Computed values

HISS predicts that V_O plus 2 N replacing 2 neighboring O, near the a-SiO2/a-InGaZnO4 heterointerface (1.6 Å deep in a-SiO2, measured from interface 1) (remark: one site in one model; a metastable level in HSE06; includes a wider rearrangement of the stack; an unsure charge correction; the same calculation in HSE06 missed its lab check) has an Et − Ev (+6/+5), a-InGaZnO4 of 1.29 eV and an Et − Ev (+5/+4), a-InGaZnO4 of 0.63 eV.